Computed values

We ran DFT-PBEsol on Heusler FeCo₂Ge and found that its net magnetization is 1.38 μ_B/atom. Measurements on it find a saturation moment per atom of 1.43 μB (L2_1). We ran v2-sregTM on Co2NiCu5 [C2/m] and found that its net magnetization is 0.48 μ_B/atom. We ran DFT-PBEsol on MnGaAl₃ [No. 74] (ε_biax = +1.5% in the (001) plane, all other strains zero) and found that its net magnetization is 0.13 μ_B/atom. We ran DFT-PBEsol on RuCo₂Ni [No. 8] (under 16 GPa pressure) and found that its net magnetization is 0.53 μ_B/atom. We ran DFT (LDA) on FeRu₃ [No. 139] and found that its net magnetization is 0.00 μ_B/atom. When RbErS₂ [No. 166] is calculated with AK13, the net magnetization is 0.75 μ_B/atom. We ran rVV10 on ErSeI [No. 59] (-0.5% equibiaxial strain in (001)) (remark: not the ground state) and found that its net magnetization is 0.98 μ_B/atom. When Cs₂NiCl₅ [No. 123] is calculated with r2SCAN+rVV10, the net magnetization is 0.00 μ_B/atom. When Hf₄Fe₃Rh [No. 123] is calculated with DFT-PBEsol, the net magnetization is 0.10 μ_B/atom. When W₃VTe₈ [No. 187] is calculated with DFT (LDA), the net magnetization is 0.06 μ_B/atom. When MnAl₃ [No. 136] is calculated with DFT-r2SCAN, the net magnetization is 0.25 μ_B/atom. We ran DFT (LDA) on Fe₂Co₃PtNi₂ [No. 25] and found that its net magnetization is 1.45 μ_B/atom. When ZrNbMn₂Ge₂ [No. 99] (fixed ZrNbV₂Ge₂ cell) is calculated with DFT-r2SCAN, the net magnetization is 0.84 μ_B/atom. When Mn₂Fe₅Pt₃ [No. 10] (fixed Mn₂Fe₅Ni₃ cell) is calculated with DFT-r2SCAN (remark: doubtful), the net magnetization is 0.88 μ_B/atom. When C₁₀H₂CuF₁₂O₄ [No. 2] (under 4 GPa pressure) is calculated with HSE06+D3(BJ), the net magnetization is 0.03 μ_B/atom. We ran DFT (LDA) on FeBr3 [R-3] (at 2 GPa) and found that its net magnetization is 0.00 μ_B/atom.